antifluorite lithium sulfide, (1 1 0)-oriented surface, 10.1 Å thick film by PBEsol+D3(BJ) -> valence band maximum below the vacuum level 5.39 eV